At the r2SCAN level, ErCsS₂ (R-3m, rhombohedral) shows a largest spin moment on one atom of 2.796 μB.
According to WC, GdBr₂I (Cmcm, orthorhombic) has a largest spin moment on one atom of 6.941 μB.
At the HISS level, WTiV₂S₈ (Pmm2, orthorhombic) shows a largest spin moment on one atom of 1.235 μB.
At the PBEsol level, CuAcSeO₆ (P312, trigonal) (in the AcCuTeO₆ lattice) (remark: doubtful: two programs disagree under PBEsol) shows a largest spin moment on one atom of 0.874 μB.
According to PBEsol+SOC, half-Heusler BiPdEr has a largest spin moment on one atom of 2.421 μB and a largest orbital moment on one atom, in size of 3.359 μB.
According to PBEsol, InFeF6 (P-1) (remark: doubtful: the result may have an error that comes from the set-up or the analysis) has a largest spin moment on one atom of 4.039 μB.
According to PBEsol+SOC, CrTiSi₃C₅ (P3m1, trigonal) has a largest spin moment on one atom of 1.951 μB and a largest orbital moment on one atom, in size of 0.020 μB.
According to MS0, InMn₂AgTe₄ (I-42m, tetragonal) (ε_biax = +1.5% in the (001) plane, all other strains zero) has a largest spin moment on one atom of 4.372 μB, an energy relative to the unstrained cell of 5.504 meV/atom and a mean in-plane stress, positive in tension of 1.397 GPa.
According to r2SCAN, Ti₂Ni₂BaO₇ (I4/mmm, tetragonal) (remark: not the ground state) has a largest spin moment on one atom of 1.670 μB.
According to DSH, Cd2MnI5Cl (Cm) (-1.5% uniaxial strain along [100]) has a largest spin moment on one atom of 4.686 μB.
According to vdW-DF-cx, V₃Mg₂O₈ (P6₃mc, hexagonal) (in the Mg₂Mo₃O₈ lattice) has a largest spin moment on one atom of 0.969 μB.
At the HISS level, VZrN₂ (Pmma, orthorhombic) shows a largest spin moment on one atom of 1.332 μB.